First-principles data

crystal; symmetry; functional; remark; result
Ag₅PSe₄Cl₂; Amm2; r2SCAN meta-GGA; -; calculated min. direct gap 1.44 eV
Mo₃SCl₇; P3m1; HSE06 hybrid DFT; -; calculated min. direct gap 2.66 eV
PuFeCsS₃; P2₁/m; HSE06 hybrid DFT; -; calculated min. direct gap 1.78 eV
PmCeCl₅; P2₁/m; HSE06 hybrid DFT; 4f levels left out; calculated min. direct gap 1.50 eV
BiPb₂NaCl₈; P2/m; HSE06 hybrid DFT; -; "calculated min. direct gap 4.10 eV; bandgap calculated with spin–orbit coupling (SOC) 2.79 eV; calculated smallest direct gap including spin–orbit coupling (SOC) 3.06 eV"
Pb2ZrTiO6; Cm; GW (G₀W₀@r²SCAN); -; "calculated min. direct gap 4.36 eV; quasiparticle weight at the valence band maximum 0.77; quasiparticle renormalization factor Z at the CBM 0.81; bandgap calculated with spin–orbit coupling (SOC) 4.03 eV; calculated smallest direct gap including spin–orbit coupling (SOC) 4.14 eV"
PaIrSn; F-43m; HSE06 hybrid DFT; -; "calculated min. direct gap 1.07 eV; bandgap calculated with spin–orbit coupling (SOC) 0.66 eV; calculated smallest direct gap including spin–orbit coupling (SOC) 0.95 eV"
In₅As₃Se₃; Pmm2; HSE06 hybrid DFT; -; "calculated min. direct gap 0.87 eV; bandgap calculated with spin–orbit coupling (SOC) 0.87 eV"